Calculated properties

We ran r2SCAN meta-GGA on Ni5Pt3GeSi7 (space group Pm, No. 6) and found that its DOS within ~0.4 eV of EF is 0.295 states/eV per atom and its ΔH_mix relative to Ni8GeSi7 (Pm) and Pt8GeSi7 (Pm) is 5.710 meV atom⁻¹.